First-principles data

[r2SCAN+rVV10] clean RuAl(110), surface Al atom (bonded to 6 Ru and 3 Al, and to C and Mo of the adsorbate; 0.1 Å below the adsorbate-free surface's top heavy atom) beside reacted Mo(CO)6 (split into C5MoO5 (on Al and Ru) and CO (on Al and Ru)), θ = 1.00 nm⁻² (remark: other products may be lower): minimum Al–Ru bond length = 2.48 Å, largest bonded Al–Ru distance = 2.66 Å, minimum Al–Al bond length = 2.89 Å, longest Al-Al bond distance = 2.92 Å, length of the Al-C bond to the adsorbed species = 2.22 Å, length of the Al-Mo bond to the adsorbed species = 2.75 Å